Simulation summary

We ran PET-OMAD-S (machine-learned potential) on Si (space group Ia-3) (+1% biaxial strain in the (001) plane) and found that its lowest optical phonon at the zone centre (negative if imaginary) is 102.2 cm⁻¹.
We ran PBEsol on 2H-CuAlO2 (space group P63/mmc) and found that its lowest optical phonon at the zone centre (negative if imaginary) is 72.53 cm⁻¹.
When B2 RuAl (space group Pm-3m) (-1.2% uniaxial strain along [110]) is calculated with PET-MAD-S 1.6 (machine-learned potential), the lowest optical phonon at the zone centre (negative if imaginary) is 314.2 cm⁻¹.
When orthorhombic NaLiTa2O6 (space group Pmm2) is calculated with MACE-MPA-0 (machine-learned potential), the lowest optical phonon at the zone centre (negative if imaginary) is 66.21 cm⁻¹.
We ran PBE on gray antimony (Sb) (under an applied pressure of 8 GPa) and found that its lowest optical phonon at the zone centre (negative if imaginary) is 68.81 cm⁻¹.
We ran PBEsol on rhombohedral AlCu (space group R-3m) and found that its lowest optical phonon at the zone centre (negative if imaginary) is 172.1 cm⁻¹.
When trigonal ScInGeS (space group P3m1) is calculated with PBE+D3(BJ), the lowest optical phonon at the zone centre (negative if imaginary) is 79.20 cm⁻¹.
When trigonal MgCdZn2S4 (space group P3m1) is calculated with PBE, the lowest optical phonon at the zone centre (negative if imaginary) is 44.07 cm⁻¹.
We ran MACE-MPA-0 (machine-learned potential) on tetragonal SrPbSn2O6 (space group P4/mmm) and found that its lowest optical phonon at the zone centre (negative if imaginary) is -95.82 cm⁻¹.
When α-cristobalite SiO2 (uniaxial strain ∥ [001]: +1%) is calculated with SevenNet-l3i5 (machine-learned potential), the lowest optical phonon at the zone centre (negative if imaginary) is 15.47 cm⁻¹.
When orthorhombic Hg3Se2Te (space group Imm2) is calculated with LDA, the lowest optical phonon at the zone centre (negative if imaginary) is 21.22 cm⁻¹.
When orthorhombic InGaPAs (space group Pmm2) ((100) biaxial strain, ε = +1%) is calculated with PET-MAD-S 1.6+D3(BJ) (machine-learned potential), the lowest optical phonon at the zone centre (negative if imaginary) is 75.04 cm⁻¹.